compound, symmetry, theory, average transverse effective charge of bismuth [e], highest principal index of refraction, min. optical phonon freq. [cm⁻¹]
Bi2TeS2, "R-3m, no. 166", r2SCAN+D3, 5.54, 4.29, 44
rhombohedral Bi2Se3, -, r2SCAN+D3, 5.15, 4.24, 40